DFT results

compound & system & theory & remark & long-range diffusion barrier relative to the most stable site, q = +1 [eV] \\
\hline
interstitial H in amorphous InGaZnO4 of low density (5.53 g/cm³) & 168-atom sample no. 1 & DD-PBE0 & a learned potential made the glass; the activation energy is too high, to judge by measurements & 1.23 \\